Computed values

InGa2Al3Sb6 (Pmm2) / PET-OMAD-S (machine-learned potential) / lowest optical phonon at the zone centre (negative if imaginary) 37.98 cm⁻¹ / mean lattice thermal conductivity at 300 K 11.40 W/(m K) / mean lattice thermal conductivity at 300 K with a single isotope of each element 11.50 W/(m K)
SrLa2Se3 (P-3m1) / hybrid DFT (HSE06) (remark: without LO-TO splitting) / highest zone-center phonon frequency 198 cm⁻¹